Calculated properties

Formula	Symmetry	System	measured	Functional	Remark	Result
GeBiSbTe4	R3m	(0001) plane strained biaxially by -1%	-	rev-vdW-DF2	-	cell volume per atom 31.6 Å³ per atom
GaAlN2	P3m1	+1% uniaxial strain along [1-100]	-	PET-OMat-S+D3(BJ) (machine-learned potential)	-	lowest zone-center optical phonon frequency (negative if imaginary) 181.6 cm⁻¹
Ca2ZrHfO6	P4mm	-	-	MACE-MPA-0 (machine-learned potential)	-	ΔE relative to P4/mmm -61.00 meV/atom
AlZrN2	P-3m1	-	-	vdW-DF-C09	-	D(E) averaged from about 0.2 eV below to about 0.2 eV above EF 0.239 states/eV per atom; mean Fermi velocity ⟨vF⟩ 7.135 10⁵ m/s
FePd2Pt	Pmmm	-	-	DFT-PBEsol	-	cell volume per atom 14.1 Å³ per atom
HfVN2	P4/mmm	ferromagnetic order	-	r2SCAN+rVV10	-	D(E) averaged from about 0.4 eV below to about 0.4 eV above EF 0.401 states/eV per atom; DOS spin polarization near EF 46.88 %
AlP3N4	Imm2	-	-	PBE+D3(BJ)	doubtful	formation energy from the elements 0.06 eV per atom
R8 Sn	-	-	Sn (I41/amd): shear modulus 20.8 GPa (polycrystal, rolled); Sn (β, I41/amd): Young's modulus 50 GPa (298 K)	DFT-r2SCAN	-	D(E) averaged from about 0.2 eV below to about 0.2 eV above EF 0.137 states/eV per atom; arithmetic mean of the Voigt and Reuss shear moduli 24.85 GPa; E_Hill 61.71 GPa; elastic stiffness constant C11 80.24 GPa; elastic stiffness constant C12 26.26 GPa; elastic stiffness constant C13 22.14 GPa
NiO	Fm-3m	+2.4% (001) biaxial strain, out-of-plane dimension fixed	-	MACE-MPA-0 (machine-learned potential)	not the ground state	strain energy per atom 15.89 meV/atom; average in-plane stress (σxx + σyy)/2 (tensile > 0) 10.65 GPa
dhcp Al	-	-	-	DFT-r2SCAN	-	D(E) averaged from about 0.2 eV below to about 0.2 eV above EF 0.365 states/eV per atom; mean Fermi velocity ⟨vF⟩ 13.54 10⁵ m/s
Al6PAs5	Pm	(001) plane strained biaxially by -1.5%	-	DFT-PBEsol	-	mh* (harmonic average over directions) 0.257 m_0; strain energy per atom 5.355 meV/atom; average in-plane stress (σxx + σyy)/2 (tensile > 0) -2.548 GPa
GeBiSbS4	R3m	-	-	rev-vdW-DF2	-	formation energy from the elements -0.36 eV per atom